Within r2SCAN meta-GGA, AgSn (R-3m) (remark: doubtful: it includes the strain energy of another functional's geometry) is found to have an E$_{f}$ of 0.13 eV atom⁻¹.
Ge$_{4}$SSe$_{2}$Te (Pm, No. 6) ([010] axis strained by +4.5%, remaining dimensions unchanged) was studied in GLLB-SC, where its hole effective mass (harmonic mean over directions) equals 0.528 m₀.